According to r2SCAN+rVV10, Fm-3m Pt(100) on Cmmm BiTi8O7(010) has a separation work of 3.99 J/m^2, a shortest nearest-neighbor distance across the interface of 2.39 angstrom and a contact potential difference (CPD) of 2.65 eV.

According to r²SCAN, Hf₃SiC₂ [P6₃/mmc, no. 194] has a calculated density of 11.20 g cm⁻³, an energy above the lowest-energy combination of other phases of 58 meV/atom, an energy of cohesion of 7.45 eV per atom and a total DOS at the Fermi energy of 0.27 per eV per atom.

According to r2SCAN+rVV10, LiBr (100) grown on CdSnP₂ (100) has a separation work of 0.136 J/m^2, a shortest nearest-neighbor distance across the interface of 2.57 angstrom and an interfacial dipole energy of -0.626 eV.

At the r2SCAN+rVV10 with HSE06 band edges level, a BaZrO₃ (100)/ThOTe (001) heterostructure shows a valence band lineup (BaZrO₃ measured from ThOTe) of -0.569 eV and a conduction band lineup (BaZrO₃ measured from ThOTe) of 3.57 eV.

At the r2SCAN+rVV10 with HSE06 band edges level, ScF₃ (100) contacted by CoAl (100), lattice match 3 (remark: this method failed a lab check: a barrier's change between two metals on one substrate) shows an n-type SBH of 2.84 eV and a p-type SBH of 5.95 eV.

At the r2SCAN+rVV10 with HSE06 band edges level, a CaF₂ (110)/BaWO₄ (001) heterostructure shows a valence band lineup (CaF₂ measured from BaWO₄) of -1.78 eV and a conduction band lineup (CaF₂ measured from BaWO₄) of 1.50 eV.

At the r2SCAN+rVV10 with HSE06 band edges level, a MgI₂ (0001)/MgB₉N (101̄1) heterostructure shows a valence band lineup (MgI₂ measured from MgB₉N) of -2.17 eV and a conduction band lineup (MgI₂ measured from MgB₉N) of -0.388 eV.

At the r2SCAN+rVV10 level, Ga4Ti3O12 [C2/m] (partner: Cu(001)) shows a DFT (r2SCAN+rVV10) work of adhesion to the copper (001) surface of 0.92 J/m^2 and a wetting ratio with the copper (001) surface calculated using r2SCAN with the rVV10 van der Waals correction of 0.22.

At the r2SCAN+rVV10 with HSE06 band edges level, a SiO₂ (101) [P4₁2₁2]/Ba₅Nb₄O₁₅ (0001) heterostructure shows a valence band lineup (SiO₂ measured from Ba₅Nb₄O₁₅) of -3.69 eV and a conduction band lineup (SiO₂ measured from Ba₅Nb₄O₁₅) of -0.238 eV.

According to r2SCAN+rVV10 with HSE06 band edges, Pm-3m KZnF3(100) on Fm-3m MgO(100) has a valence band lineup (KZnF₃ measured from MgO) of -1.81 eV and a conduction band lineup (KZnF₃ measured from MgO) of -2.13 eV.

According to HSE06 + spin-orbit coupling, In₀.₅₆₂₅Ga₀.₄₃₇₅As/In₀.₂₅Al₀.₇₅As₀.₅Sb₀.₅, strained to In₀.₆₂₅Al₀.₃₇₅As (001) has a conduction band lineup (In₀.₂₅Al₀.₇₅As₀.₅Sb₀.₅ measured from In₀.₅₆₂₅Ga₀.₄₃₇₅As) of 1.06 eV, a valence band lineup (In₀.₅₆₂₅Ga₀.₄₃₇₅As measured from In₀.₂₅Al₀.₇₅As₀.₅Sb₀.₅) of -0.0817 eV, a calculated energy gap of In₀.₅₆₂₅Ga₀.₄₃₇₅As of 0.540 eV and a calculated energy gap of In₀.₂₅Al₀.₇₅As₀.₅Sb₀.₅ of 1.52 eV.

According to r2SCAN+rVV10, P4/nmm LaOBr(001) on I4/mmm Ba2ZrO4(001) has a separation work of 0.335 J/m^2, a shortest nearest-neighbor distance across the interface of 3.38 angstrom and an interfacial dipole energy of 0.246 eV.

According to r²SCAN, LuNa₃F₆ [R3, no. 146] has a net magnetic moment μ of 0.0 Bohr magnetons per atom.

At the HSE06 + spin-orbit coupling level, In0.5625Ga0.4375As0.875P0.125/In0.3125Al0.6875As0.875P0.125 on InP(001) shows a valence band lineup (In₀.₅₆₂₅Ga₀.₄₃₇₅As₀.₈₇₅P₀.₁₂₅ measured from In₀.₃₁₂₅Al₀.₆₈₇₅As₀.₈₇₅P₀.₁₂₅) of 0.273 eV and a calculated energy gap of In₀.₅₆₂₅Ga₀.₄₃₇₅As₀.₈₇₅P₀.₁₂₅ of 0.707 eV.

At the r2SCAN+rVV10 with HSE06 band edges level, Fm-3m Pt(100) on Pm-3m BaSnO3(100) (remark: this method failed a lab check: a barrier's change between two metals on one substrate) shows an n-type SBH of 0.580 eV and a p-type SBH of 2.00 eV.

According to r2SCAN+rVV10 with HSE06 band edges, VTe₂/single-layer MoTe₂ (remark: this method failed a lab check: a barrier's change between two contacts, against spectra) has an n-type SBH of 0.981 eV and a p-type SBH of 0.395 eV.

At the r²SCAN level, Ga₃CuY [I4mm, no. 107] shows a net magnetic moment μ of 0.0 Bohr magnetons per atom.

At the r²SCAN level, Ta5C4N [I4/m] shows a bulk modulus K of 331 GPa.

At the r2SCAN+rVV10 level, Cmcm SrSn(010) on Fm-3m KF(100) shows a shortest nearest-neighbor distance across the interface of 2.50 angstrom and an interfacial dipole energy of 2.05 eV.

According to r2SCAN+rVV10, Al (111) grown on GaP (111)B, lattice match 2 (remark: this method failed a lab check: work of separation) has a separation work of 1.28 J/m^2.

According to r2SCAN+rVV10, NaCl (100) grown on BaTe₃ (001) has a separation work of 0.145 J/m^2, a shortest nearest-neighbor distance across the interface of 3.25 angstrom and an interfacial dipole energy of -0.0734 eV.

At the r2SCAN+rVV10 level, In (101) grown on cubic CuI (110) (remark: this method failed a lab check: work of separation) shows a separation work of 0.515 J/m^2.

At the r2SCAN+rVV10 level, AgAlS₂ (101) grown on LaNbO₄ (221̄) shows a separation work of 1.18 J/m^2, a shortest nearest-neighbor distance across the interface of 1.76 angstrom and an interfacial dipole energy of 1.46 eV.

At the r2SCAN+rVV10 level, HfRu (110) grown on BaSnO₃ (110) (remark: this method failed a lab check: work of separation) shows a separation work of 3.46 J/m^2.